Simulation summary

crystal	space group	theory	result
Ag2 Sn1 Te3	Cmc21, #36	r2SCAN+rVV10	mean phonon frequency 99 cm⁻¹; Debye temperature from the mean phonon frequency 190 K; widest gap in the phonon density of states 15 cm⁻¹; zero-point energy 18.4 meV atom⁻¹; specific heat c_v at 298 K 0.204 J/g·K
Al2 Mg1 Se2 Te2	P1, #1	r2SCAN+rVV10	Mg-projected mean phonon frequency 234 cm⁻¹; Al-projected mean phonon frequency 297 cm⁻¹; Te-projected mean phonon frequency 103 cm⁻¹; Se-projected mean phonon frequency 139 cm⁻¹